First-principles data

pristine iridium (111) substrate, surface Ir atom (bonded to 9 Ir, and to C of the adsorbate; 0.2 Å above the adsorbate-free surface's top heavy atom) beside reacted HCHO (split into CHO (on Ir) and H (on Ir)), coverage 0.98 per nm² by PBEsol ΔSCF on r2SCAN+rVV10 geometries (remark: other products may be lower) => Ir 4f7/2 XPS peak position on a Fermi-referenced binding-energy scale calibrated with one measured line 60.66 eV, Ir 4f7/2 core-level shift with respect to the substrate line -0.15 eV